Formula & Space group & Case & Theory & Remark & Electron band mass [m₀] \\
\hline
GaAl$_4$N$_5$ & #87 & -1.5% strain applied along the [100] axis & GGA-PBEsol & - & 0.40 \\
Ba3SrZn3Br14 & P31m & - & r²SCAN & - & 0.36 \\
Ag$_2$Al$_2$S$_3$Te & #5 & - & HSE & - & 0.22 \\
LaAgOSe & #129 & - & PBEsol+SOC & - & 0.23 \\
RbBaTeF & #129 & - & r²SCAN & - & 0.60 \\
Cs3PSeS2 & Cm & Cm order with 33% unlike pairs & GGA-PBEsol & - & 0.64 \\
C$_{22}$H$_{12}$N$_2$O$_2$S & #2 & - & DFT-LDA & doubtful & 4.64 \\
B8P6SbAs & Amm2 & - & TM & - & 0.30 \\
Ga$_2$Si$_4$O$_{11}$ & #2 & - & SCAN & - & 0.51 \\
C$_8$H$_8$ClNO$_6$ & #2 & under an applied pressure of 6 GPa & HSE06+D3 & - & 1.95 \\
RaAgSF & #129 & +3% axial strain along [001] at fixed cross-section & mBJ & - & 0.43 \\
Bi$_2$S$_2$Se & #58 & - & DFT-LDA & doubtful & 0.16 \\
VCoGe & #216 & - & WC & - & 0.40 \\
Sn$_3$S$_4$Se$_2$ & - & 2D sheet & GGA-PBEsol & doubtful & 0.35 \\
PbHfSiO$_5$ & #15 & lattice fixed to that of CaHfSiO$_5$ & MS2 & doubtful & 1.19 \\
LaTiNO$_2$ & #51 & - & r²SCAN & doubtful: the result may have an error that comes from the set-up or the analysis & 0.50 \\